compound, symmetry, system, functional, remark, result
Si-I, -, "bismuth–silicon complex (Bi_Si–Si_i), net magnetization 1 μB (q = 0), 0 μB (q = -1)", HISS + one-dimensional multiphonon theory with HSE06 coupling, "it has rearranged away from the named sites; other routes probably dominate; such values missed their lab check badly, and real capture can be far faster", "σn (direct multiphonon, 300 K, q = 0) 1.1e-18 cm²"
β-Si3N4, -, "magnesium–titanium complex (Mg_Si–Ti_Si), net magnetization 0 μB (q = -2), 1 μB (q = -3)", r2SCAN + one-dimensional multiphonon theory with HSE06 coupling, "the pair isn't bound at some charges; the repulsion is overstated; such values missed their lab check badly, and real capture can be far faster", "σn (direct multiphonon, 300 K, q = -2) 9.1e-20 cm²"
rutile TiO2, P4_2/mnm, "titanium vacancy, net magnetization 1 μB (q = -3), 0 μB (q = -4)", r2SCAN + one-dimensional multiphonon theory with HSE06 coupling, "one charge is never the lowest (negative U); one charge would lose its carrier to a band; depends on the cell's size; the host also self-traps holes; from an extrapolated curve; other routes probably dominate; such values missed their lab check badly, and real capture can be far faster", "direct multiphonon hole capture cross-section at 300 K, charge state -4 1.2e-21 cm²"
wurtzite AlN, P63mc, "Cl on N's site, net spin 0 μB at charge +2 and 1 μB at charge +1", DD-r2SCAN + one-dimensional multiphonon theory with HSE06 coupling, "from an extrapolated curve; near or past the s-wave limit, so it only shows fast capture; such values missed their lab check badly, and real capture can be far faster", "σn (direct multiphonon, 300 K, q = +2) 3.6e-12 cm²"